Computed values

Q: What does HSE06 give for Cu₂Zr₈InMg (space group I4/mmm, tetragonal)?
A: The enthalpy of formation is -0.15 eV per atom.

Task: estimate the HSE06 result for Al₄PtRh₃ (space group Pmmm, orthorhombic) (P = 6 GPa).
Answer: calculated bandgap energy 0.00 eV

Q: What does rVV10 give for SiBr₂Cl (space group C2/m, monoclinic) (P = 1 GPa)?
A: The atomic volume is 29.1 Å³/atom.

Task: estimate the HSE06 result for FeAlB₂O₆ (space group R-3, rhombohedral) (remark: not the ground state; without LO-TO splitting).
Answer: maximum zone-center phonon frequency (no LO-TO splitting) 1269 cm⁻¹

Task: estimate the HSE06 result for PdNb₂Si₂ (space group Immm, orthorhombic) (-1.5% strain applied along the [100] axis).
Answer: calculated bandgap energy 0.00 eV

Q: What does SG4 give for PtSrGe₃ (space group Fmm2, orthorhombic)?
A: The near-Fermi-level density of states (DOS, window half-width ≈ 0.4 eV) is 0.312 states/eV per atom.

Task: estimate the HSE06 result for Sc2TiN3 (space group Immm).
Answer: near-Fermi-level density of states (DOS, window half-width ≈ 0.2 eV) 0.189 states/eV per atom

Task: estimate the LDA result for Sc3AsS2Se4 (space group Cm) (+2.25% uniaxial strain along [010]).
Answer: energy difference ΔE with respect to the unstrained lattice 3.606 meV per atom and σ_uniaxial (tensile > 0) 2.381 GPa

Task: estimate the HISS+SOC result for W3Rh5 (space group Amm2).
Answer: calculated bandgap energy 0.00 eV

Q: What does BLYP give for ScCoH6 (space group R-3m)?
A: The atomic volume is 6.8 Å³/atom.

Task: estimate the PET-MAD-S 1.6+D3(BJ) (machine-learned potential) result for ordered In₀.₂₅Ga₀.₇₅Se₀.₈₇₅S₀.₁₂₅ (space group P3m1, trigonal) (+0.5% equibiaxial strain in (0001)).
Answer: energy difference ΔE with respect to the unstrained lattice 0.438 meV per atom and average in-plane normal stress (+ tensile, − compressive) 0.550 GPa

Task: estimate the HSE06 result for orthorhombic lanthanum yttrium oxide (+2.4% equibiaxial strain in (001)).
Answer: calculated direct band gap 6.331 eV